Calculated properties

Sc3O in R-3c / hybrid DFT (HSE06) (remark: doubtful: it includes the strain energy of another functional's geometry) / formation energy -1.5 eV per atom
LiTiPtGa in F-43m / DFT (r2SCAN) / formation energy -0.9 eV per atom
Ga5As2Sb3 in I-4m2 / DFT (r2SCAN) / formation energy -0.3 eV per atom
NbVN2 in P3m1 / MS-PBEl / formation energy -0.7 eV per atom
K3RbCl4 in Cmmm / r2SCAN+D4 / formation energy -2.3 eV per atom
RuPt2Al4 in R-3m / DFT-PBEsol / formation energy -0.9 eV per atom
Tl2GeClBr3 in Immm / hybrid DFT (HSE06) / formation energy -0.9 eV per atom
TiZrSn2Sb2 in P4mm / hybrid DFT (HSE06) / formation energy -0.4 eV per atom
Hf2Nb3Mo in Cmmm / hybrid DFT (HSE06) / formation energy 0.0 eV per atom
SnSi5 in P3m1 / PET-OMAD-S (machine-learned potential) / formation energy 0.1 eV per atom
CaMg2NP in P4/mmm / DFT (LDA) / formation energy -1.0 eV per atom
CoAl4 in I4/mmm / DFT-PBEsol / formation energy -0.2 eV per atom [expt.: CoAl4 (phase not stated): formation enthalpy -38.5 kcal/mol (298 K)]